Simulation summary

We ran DFT (r2SCAN) on Rb<sub>2</sub>GaScO<sub>4</sub> [P2/m] (remark: without LO-TO splitting) and found that its top optical phonon is 554 cm-1.

We ran PET-OMat-S (machine-learned potential) on Pb<sub>4</sub>SSe<sub>2</sub>Te [R3m] (under biaxial strain of +3% in the (11-20) plane) (remark: without LO-TO splitting) and found that its top optical phonon is 193 cm-1.